Y₃AgAl₃Ge₂ [P6̄2m, #189], (101̄0) surface plane, film thickness 18.1 Å; PBEsol; work function: 2.93 eV
UPb₂TeO₈ [P2₁/c, #14], (0 0 1) surface plane, film thickness 4.0 Å; r2SCAN+rVV10; ionization energy: 6.25 eV
Cu2MnSiS4 [I-42m], (100) surface, 10.6 Å film; r2SCAN; ionization energy: 6.29 eV
Pt₃AuZn₄ [P4/mmm, #123], (1 1 0) surface plane, film thickness 10.1 Å; HISS (remark: doubtful: it includes the strain energy of another functional's geometry); surface energy: 1.64 J/m²